Computed values

Calculations on 4H-SiC (under an applied pressure of 10 GPa) with G0W0+BSE yield a refractive index at 589 nm with excitons of 2.579. As measured, SiC (4H, P63mc) at ambient pressure has a refractive index of 2.712.
Calculations on theta-Al₂O₃ (ε_[100] = +0.8%, uniaxial) with HSE06+BSE yield a refractive index at 589 nm with excitons of 1.792. Experimentally, unstrained Al2O3 (sapphire, R-3c) has a refractive index of 1.762 (mean index).
With HSE06+BSE, we obtain for AlGa5N6 (space group R3) a refractive index at 589 nm with excitons of 2.338.
Calculations on orthorhombic Ca₂MgCdO₄ (space group Cmmm) with HSE06+BSE yield a refractive index at 589 nm with excitons of 2.131.
With HSE06+BSE, we obtain for trigonal MgO (space group P3m1) a refractive index at 589 nm with excitons of 1.792. Experiment gives MgO (periclase, Fm-3m) a refractive index of 1.74 (visible light).
Calculations on tetragonal Ba₄H₄At₃Cl (space group I4mm) with HSE06+BSE yield a refractive index at 589 nm with excitons of 2.277.
With HSE06+BSE, we obtain for trigonal AlSiCN (space group P3m1) (+3% biaxial strain parallel to (112̄0), zero out-of-plane strain) a refractive index at 589 nm with excitons of 2.578.
Calculations on diamond (C) (shear strain of +4.5% between the [110] and [001] directions) with HSE06+BSE yield a refractive index at 589 nm with excitons of 2.518. In the lab, unstrained C (diamond, Fd-3m) shows a refractive index of 2.419 (298 K).
Calculations on rhombohedral ordered Mg₀.₅Zn₀.₅Se (space group R3m) (under biaxial strain of -3.6% in the (0001) plane) with G0W0+BSE yield a refractive index at 589 nm with excitons of 2.633.
With HSE06+BSE, we obtain for orthorhombic YAlO₃ (space group Imma) a refractive index at 589 nm with excitons of 2.084. As measured, YAlO3 (Pnma) has a refractive index of 1.95 (single crystal, at 370 nm, Ce-activated).
With HSE06+BSE, we obtain for trigonal GaInAl₂O₆ (space group P3̄m1) a refractive index at 589 nm with excitons of 1.954.
Calculations on K2LaYO4 (space group P2/m) (+1.12% shear strain between [010] and [001]) with HSE06+BSE yield a refractive index at 589 nm with excitons of 1.993.
With HSE06+BSE, we obtain for monoclinic Y₂Ge₂O₇ (space group C2/m) a refractive index at 589 nm with excitons of 1.876. In the lab, Y2Ge2O7 (P41212) shows a refractive index of 1.84.
With HSE06+BSE, we obtain for wurtzite-derived ZnSiN₂ (+1% biaxial strain parallel to (001), zero out-of-plane strain) a refractive index at 589 nm with excitons of 2.307. Measurements on ZnSiN2 (Pna21) find a refractive index of 2.179 (film, at 676.4 nm, in the basal plane, TE min guided mode, assumed to be n_x).
Calculations on Ta2SbAsO10 (space group P-4) with HSE06+BSE yield a refractive index at 589 nm with excitons of 2.116.
Calculations on ScInAl2N4 (space group P2/m) (+2% biaxial strain in the (001) plane) with HSE06+BSE yield a refractive index at 589 nm with excitons of 2.701.